Calculated properties

formula; symmetry; system; theory; remark; result
clean Si(001)-2×1; -; reaction GeH3CH3(g) → GeH2CH3* + H* (dissociative adsorption) at the two atoms of one dimer (bare Si and bare Si), 2.36 nm² cell; transition-state theory on rev-vdW-DF2//r²SCAN+rVV10; r2SCAN+rVV10 missed its lab check on barriers; "log10 of the rate constant in s⁻¹ from the adsorbed state at 800 °C 10.7; log10 of the rate constant in s⁻¹ from the adsorbed state at 1000 °C 11.0"
4-monolayer-thick MoSe2 nanosheet in an AbA-BcB-AbA-BaB arrangement; -; sites lettered from the bottom, anions in capitals; DFT-LDA; "not checked against measurements; the LDA lacks long-range dispersion"; interlayer binding energy Eb per interface 13.13 meV/Å²
zinc-blende Si0.5Ge0.5; F-43m, cubic; silicon–germanium divacancy (Va_Si–Va_Ge), an ordered alloy, charge -3, spin 1/2, about C1 symmetry, nucleus: Ge with 3 Si at 2.43 to 2.45 Å, 3.3 Å from the atom with the most spin; r²SCAN on HSE06 geometries; sensitive to the k-mesh; atomic spin population (Voronoi partitioning) 0.024 electrons
β-Si3N4; P63/m; As on N's site, charge +1, spin 1/2, on the N site with 3 Si at a mean 1.73 Å, about C3h symmetry, nucleus: Si with 4 N at 1.72 to 1.74 Å, 4.39 Å from the atom with the most spin, mean of 6 alike; DD-PBE0 on HSE06 geometries; "this charge is never the stable one; the isotropic part lacks core polarization"; "isotropic hyperfine constant a(²⁹Si) -1.14 MHz; anisotropic HF interaction constant b for ²⁹Si (defined by A∥ = a + 2b) -0.28 MHz"
gas-phase ion-pair formation e⁻ + MgCp(NHMe) → Mg(NHMe)⁺ + Cp⁻ + e⁻; -; -; PBE0-D3(BJ)//ωB97X-D3(BJ); not checked against measurements; thermochemical onset at 0 K 8.82 eV
hydroxylated alpha-Al2O3 (0001) surface with 15.3 bridging OH groups per square nanometre; -; reaction O-H* + TaCl5 → O-TaCl4* + HCl (first ligand exchange), 1.37 nm² cell; transition-state theory on rev-vdW-DF2//r²SCAN+rVV10; "r2SCAN+rVV10 missed its lab check on barriers; a lower path may exist"; "log10 of the rate constant in s⁻¹ from an intermediate at 100 °C 3.5; log10 of the rate constant in s⁻¹ from an intermediate at 200 °C 5.6; log10 of the rate constant in s⁻¹ from an intermediate at 300 °C 6.9; log10 of the rate constant in s⁻¹ from an intermediate at 400 °C 7.9"
Σ9 (771)/(-5-57)[1-10] asymmetric tilt grain boundary in rock-salt TiN; -; -; DFT (PBEsol); "not checked against measurements; a lower structure may exist"; grain boundary energy 2.800 J m-2
gas-phase ligand exchange between TaI5 and Al(CH3)3 to form Ta(CH3)I4 and Al(CH3)2I; -; -; ωB97X-D3(BJ); -; "r(Al–I) for the bond formed in the second product 2.47 Å; Al-I Mayer BO (bond formed, product 2) 1.13; net charge on Al in the second product from Hirshfeld population analysis 0.53 e"
alpha-quartz SiO2; P3221, trigonal; hydrogen-aluminum pair (H_i–Al_Si), charge 0, atom: Al with 4 O at 1.69 to 1.89 Å, part of the defect; r²SCAN ΔSCF; such values missed their lab check, which had only other elements; "Al 2p core-level binding energy shift relative to substitutional Al on the Si site in charge state -1 1.75 eV; Al 2p initial-state CLS vs. Al_Si (q = -1) 1.72 eV; final-state component of the Al 2p CLS (vs. Al_Si with q = -1) 0.03 eV"
the gas-phase dissociative electron attachment e⁻ + SiCl3(Me-amd) → SiCl3 + Me-amd⁻; -; Me-amd: N,N'-dimethylacetamidinato; ωB97M-V//ωB97X-D3(BJ); not checked against measurements; thermochemical onset at 0 K 2.73 eV
the gas-phase reaction Al(SiH3)3 → Al(SiH3)2 + SiH3; -; -; a collision-limit estimate on r²SCAN-D4//PBE0-D3(BJ); not checked against measurements; "maximum possible log10 k∞ at 200 °C, k∞ in s⁻¹ -11.5; maximum possible log10 k∞ at 300 °C, k∞ in s⁻¹ -6.5; maximum possible log10 k∞ at 400 °C, k∞ in s⁻¹ -3.0"
the (20-27)[1-210] symmetric tilt grain boundary in hcp Ru; -; -; RPBE; "the same calculation in r2SCAN missed its lab check; a lower structure may exist"; grain boundary energy 1.499 J m-2
Ti(NEtMe)4 adsorbed on bare Cu(111); -; coverage 0.67 per nm², intact; r²SCAN+rVV10; -; "shortest interfacial Ti-Cu bond, adsorbate Ti to substrate Cu 3.23 Å; shortest interfacial N-Cu bond, adsorbate N to substrate Cu 2.19 Å; largest change in Ti-N bond length on adsorption 0.120 Å; largest change in C-N bond length on adsorption 0.026 Å; largest change in C-H bond length on adsorption -0.012 Å"
clean MgO(100); -; C atom (bonded to 2 F, and to O and Mg of the surface) of intact adsorbed CF2, coverage 0.71 per nm²; r²SCAN ΔSCF on r²SCAN+rVV10 geometries; "its lab check passed, but had no case like this; at best metastable, as a reacted form is lower"; binding energy Eb of the carbon 1s level with respect to the vacuum level of the surface without adsorbates (calibrated to one measured line) 293.03 eV
HfSiO4; I41/amd, tetragonal; boron at the oxygen position (B_O); HSE06 hybrid DFT; -; "r_min(B–Si), charge state q = -3 1.79 Å; off-center displacement of B (charge state -3) 0.33 Å"
ion-pair production in the gas phase (e + SiH2BrI → SiH2I⁺ + Br⁻ + e); -; -; CCSD(T)//ωB97X-D3(BJ); not checked against measurements; thermochemical onset at 0 K 8.17 eV
near-interfacial V_O in an amorphous HfO2/InGaZn4O7 bilayer, both layers amorphous; -; 4.3 Å into the amorphous HfO2 from interface 2, at a site bonded to 4 Hf; TASK; "one site in one model; shallow levels aren't counted; a lower structure may be missing"; most stable charge state over the full EF range of the a-InGaZn4O7 bandgap 2 e
amorphous-state HfF4; -; reaction Hf(acac)2* + 2 F* → Hf vacancy + HfF2(acac)2(g) at a top Hf atom (originally bonded to 6 F), 1.39 nm² cell; rev-vdW-DF2//r²SCAN+rVV10; "not checked against measurements; a state may be metastable; one site of one small amorphous model"; energy change on desorption of the etch product 2.74 eV
O out-diffusion at the Ta(110) surface; -; 1.6 O atoms/nm², from its most stable site up to 2.15 Å deep to that on the surface; r²SCAN+rVV10 + harmonic transition-state theory on rescaled rev-vdW-DF2 geometries and vibrations; -; "log₁₀(k/s⁻¹) at 200 °C 10.5; log₁₀(k/s⁻¹) at 300 °C 10.9; log₁₀(k/s⁻¹) at 400 °C 11.2"
lone yttrium atom on a free-standing one-layer 1H-NbS2 membrane with one missing S atom in the top face; -; at the transition state for passing through; rev-vdW-DF2; -; sheet deformation energy 4.87 eV
an O vacancy near the interface of amorphous HfO2 on amorphous In3GaZn2O8; -; 2.1 Å into the amorphous HfO2 from interface 2, at a site bonded to 4 Hf; HSE06 hybrid DFT; "one site in one model; shallow levels aren't counted; a lower structure may be missing"; most stable charge state over the full EF range of the a-In3GaZn2O8 bandgap 2 e
α-Sb2Te3; -; germanium at the tellurium position (Ge_Te), on the 6c site with 3 Sb neighbours at a mean 3.00 Å; r²SCAN+rVV10 with HSE06 band edges + a hydrogenic model with r²SCAN's band mass; "an unsure finite-size correction; spin-orbit coupling matters here, and is left out; this method missed its lab check"; "ε(0/-1) − Ev 0.00 eV; Ec − ε(0/-1) 0.43 eV; ε(-1/-2) − Ev 0.00 eV; Ec − ε(-1/-2) 0.43 eV"
amorphous Ga-Zn oxide (Ga:Zn = 1:1); -; "O atom (bonded to 3 Ga and 1 Zn; to 2 Ga and 1 Zn without the defect; 3.52 Å from the defect) at interstitial H (charge -1; as a hydroxyl; nearest metals Ga at 2.4 Å, Zn at 2.4 Å, Ga at 2.7 Å, Ga at 2.8 Å and Ga at 2.8 Å)"; LAK on r²SCAN geometries; "such values missed their lab check; a learned potential made the glass; metals trap two of the electrons, and in HSE06 such forms are almost never as stable as charge +1; includes a lasting rearrangement of the glass; the sign means little, as η is near 1"; NQCC C_Q for ¹⁷O 2.74 MHz
bare Cu(111) as against amorphous HfO2 with 6.7 × 10¹⁴ OH/cm²; -; "initial uptake of methoxo(methyl)bis(methylcyclopentadienyl)hafnium after the inhibitor (dimethylamino)trimethylsilane (100 Pa; a layer with a one-molecule gap in each cell wherever it stays), precursor at 10 Pa"; transition-state theory on optB88-vdW//r²SCAN+rVV10 (no better than guessing on published processes); "r2SCAN+rVV10 missed its lab check on sticking probabilities; first steps on ideal surfaces, not a film's selectivity; one patch of a glass that a learned potential made; the limits are for a further step that takes 1 s or no time; this approach missed its lab check on selectivity; uptake on Cu(111) may be too high; uptake on HfO2 is rough"; "lower limit of the common logarithm of the Cu(111)-to-HfO2 uptake-rate ratio at 150 °C -10.3; lower limit of the common logarithm of the Cu(111)-to-HfO2 uptake-rate ratio at 250 °C -0.3; upper estimate of log10 of the uptake rate on Cu(111) relative to HfO2 at 150 °C 7.6; upper estimate of log10 of the uptake rate on Cu(111) relative to HfO2 at 250 °C 6.3"
Y-substituted polar orthorhombic HfO2 with Y on 6.25% of cation sites, having compensating vacancies on 1.56% and uncompensated vacancies on 3.12% of its O sites; -; stress-free, one quasi-random Hf30Y2O61 cell, uniform polarization reversal with the polar and spacer layers swapping roles; r²SCAN+rVV10; "not checked against measurements; an electronic state is unsure"; total energy change on polarization reversal with the dopant configuration frozen 18.2 meV per formula unit
glassy InGaZnO4; -; "Zn atom (bonded to 4 O; 3.71 Å from the defect) at interstitial H (charge -1; as a hydroxyl; nearest metals Zn at 2.3 Å, Ga at 2.4 Å, Zn at 2.6 Å, Ga at 2.7 Å and Zn at 2.7 Å)"; HSE06 on r²SCAN geometries; "such values missed their lab check; a learned potential made the glass; the structure isn't a minimum in HSE06; it may ionize in a larger cell; metals trap two of the electrons, and in HSE06 such forms are almost never as stable as charge +1; includes a lasting rearrangement of the glass"; electric quadrupole interaction constant C_Q(⁶⁷Zn) 20.9 MHz
gas-phase reaction Zn(iBu)2 → Zn(iBu) + iBu; -; -; CCSD(T)//PBE0-D3(BJ); the same calculation in ωB97M-V missed its lab check; ΔH_diss(298 K) of the bond 305.3 kJ/mol
clean AlN(10-10); -; "N atom (bonded to H and 2 C, and to Al of the surface; donating an H bond to N) of intact adsorbed HNMe2, coverage 1.08 per nm²"; r²SCAN ΔSCF on r²SCAN+rVV10 geometries; not checked against measurements; "core-level N 1s binding-energy shift (relative to N bonded to H and 2 C in gaseous HNMe2) 0.43 eV; initial-state part of the N 1s shift (relative to N bonded to H and 2 C in gaseous HNMe2) 2.23 eV; final-state (screening) part of the N 1s shift (relative to N bonded to H and 2 C in gaseous HNMe2) -1.80 eV"
Zn_Ga defect in a free-standing GaS monolayer; -; -; rev-vdW-DF2; such values missed their lab check; "ε(+1/0) − Ev 0.24 eV; Ec − ε(+1/0) 2.19 eV; (+1/0) transition level referenced to vacuum -6.21 eV; ε(0/-1) − Ev 0.86 eV; Ec − ε(0/-1) 1.57 eV; (0/-1) transition level referenced to vacuum -5.58 eV"
pre-reactive complex for the protonolysis reaction Al(CH3)3 + N2H4 → Al(NH2NH)(CH3)2 + CH4 in the gas phase; -; singlet; ωB97X-D3(BJ); -; "Al-C internuclear distance for the bond broken in going from reactants to products 1.98 Å; bond order (Mayer) of the Al–C bond broken on going from reactants to products 1.00; H-N internuclear distance for the bond broken in going from reactants to products 1.01 Å; bond order (Mayer) of the H–N bond broken on going from reactants to products 0.98; separation of the aluminum and nitrogen atoms between which the reaction forms a bond 2.08 Å; MBO(Al–N) for the bond formed during the reaction 0.50"
one Mo adatom on pristine θ-TaN(0001) with Ta termination; -; unreacted with the surface; DFT (PBEsol); the same calculation in r2SCAN+rVV10 missed its lab check; E_bind vs. free atom (> 0 if bound) 5.90 eV
fluorinated m-HfO2(-111) with 18.3 F/nm²; -; ligand transfer F* + HCOOH → HCOO* + HF, which hands HCOO to a top Hf atom (originally bonded to 5 F and 3 O), 1.31 nm² cell; r²SCAN+rVV10; "the product has a lower form; the starting site has a lower form; the surface is metastable, as it has a lower form"; d_O-Hf (new bond, product) 2.30 Å